The nitrogen–vacancy complex (N_O–V_O) in tetragonal germanium(IV) oxide (charge +2, spin 1/2, about C2v symmetry, nucleus: Ge with 4 O at 1.76 to 1.88 Å and 1 N at 1.86 Å, 1.86 Å from the atom with the most spin, mean of 2 alike) was studied in r2SCAN on HSE06 geometries, where its germanium-73 quadrupole coupling constant (QCC) equals 42.4 MHz and its site spin magnetisation (Voronoi-cell integration) equals -0.013 electrons.